Computed values

a-Ta0.74Al0.16Zr0.1O2.29 / r²SCAN+rVV10 (remark: a learned potential made the glass) / average Al Born effective charge Z*: 3.31 e / average O Born effective charge Z*: -2.39 e / average Ta Born effective charge Z*: 5.97 e / average Zr Born effective charge Z*: 5.31 e